{"formula": "the gas-phase ligand exchange GaH(CH3)2 + SiH4 → GaH2(CH3) + SiH3CH3", "xc": "ωB97X-D3(BJ)", "reaction entropy at 298 K and 1 bar [J/(mol K)]": 8.2, "zero-point contribution to the reaction enthalpy [kJ/mol]": 1.7}
{"formula": "gas-phase oxidative addition IrCp(CO) + GeH4 → IrH(GeH3)Cp(CO)", "xc": "ωB97X-D3(BJ)", "reaction entropy at 298 K and 1 bar [J/(mol K)]": -157.7, "zero-point contribution to the reaction enthalpy [kJ/mol]": 10.7}
{"formula": "gas-phase reaction LaCp2(NEtMe) → LaCp2 + NEtMe", "xc": "PBE0-D3(BJ)", "remark": "not checked against measurements", "reaction entropy at 298 K and 1 bar [J/(mol K)]": 200}
{"formula": "gas-phase protolysis Si(CH3)(N(CH3)2)(OCH3)2 + CH3OH → Si(N(CH3)2)(OCH3)3 + CH4", "xc": "ωB97X-D3(BJ)", "reaction entropy at 298 K and 1 bar [J/(mol K)]": -30.0, "zero-point contribution to the reaction enthalpy [kJ/mol]": -0.6}
{"formula": "gas-phase oxidative-addition pathway from CuI + N₂H₄ to Cu(NH₂)₂I", "xc": "ωB97X-D3(BJ)", "remark": "spin-contaminated; the path may end in a higher isomer of the product", "reaction entropy at 298 K and 1 bar [J/(mol K)]": -129.7, "zero-point contribution to the reaction enthalpy [kJ/mol]": -9.7}
{"formula": "gas-phase oxidative addition TaHCp2 + NH3 → TaH2(NH2)Cp2", "xc": "ωB97X-D3(BJ)", "reaction entropy at 298 K and 1 bar [J/(mol K)]": -169.1, "zero-point contribution to the reaction enthalpy [kJ/mol]": 9.8}
{"formula": "gas-phase abstraction Al(N(CH₃)₂)3 + CH₃ → Al(CH₃NCH₂)(N(CH₃)₂)2 + CH₄", "xc": "ωB97X-D3(BJ)", "reaction entropy at 298 K and 1 bar [J/(mol K)]": 13.4, "zero-point contribution to the reaction enthalpy [kJ/mol]": 3.2}
{"formula": "gas-phase protolysis Rh(CH2CHCHCH2)Cp + CH₃OH → Rh(CH₂CHCHCH₂)(CH₃O) + CpH", "xc": "ωB97X-D3(BJ)", "reaction entropy at 298 K and 1 bar [J/(mol K)]": 24.4, "zero-point contribution to the reaction enthalpy [kJ/mol]": -4.1}
{"formula": "the gas-phase oxidative addition Rh(C2H4)2(acac) + HI → RhH(C2H4)2(acac)I", "case": "acac: acetylacetonate", "xc": "ωB97X-D3(BJ)", "remark": "a species has a lower, rearranged form", "reaction entropy at 298 K and 1 bar [J/(mol K)]": -132.8, "zero-point contribution to the reaction enthalpy [kJ/mol]": 11.1}
{"formula": "the gas-phase protolysis Ni(CH2CHCH2)Cp + CH3C(O)OH → Ni(CH3C(O)O)Cp + CH3CHCH2", "xc": "ωB97X-D3(BJ)", "reaction entropy at 298 K and 1 bar [J/(mol K)]": 38.6, "zero-point contribution to the reaction enthalpy [kJ/mol]": -5.7}
{"formula": "the gas-phase protolysis Sn(NH2)3Cl + NH3 → Sn(NH2)4 + HCl", "xc": "ωB97X-D3(BJ)", "reaction entropy at 298 K and 1 bar [J/(mol K)]": -15.5, "zero-point contribution to the reaction enthalpy [kJ/mol]": -8.9}
{"formula": "gas-phase proton-transfer reaction SiHCl₃ + PH₃ → PH₂SiCl₃ + H₂", "xc": "ωB97X-D3(BJ)", "reaction entropy at 298 K and 1 bar [J/(mol K)]": -22.1, "zero-point contribution to the reaction enthalpy [kJ/mol]": -11.8}